Calculated properties

| Crystal | Space group | Case | Method | Result |
|---|---|---|---|---|
| delafossite CuGaO2 | R-3m | +0.8% uniaxial strain along [0001] | r²SCAN | energy difference ΔE with respect to the unstrained lattice 0.975 meV per atom; longitudinal stress in uniaxial tension (+) or compression (−) 3.582 GPa |
| Ca3GeO | Imma, No. 74 | (001) in-plane biaxial strain of +1.5% | GGA-PBEsol | energy difference ΔE with respect to the unstrained lattice 3.939 meV per atom; half-trace of the in-plane stress tensor (compression negative) 2.012 GPa |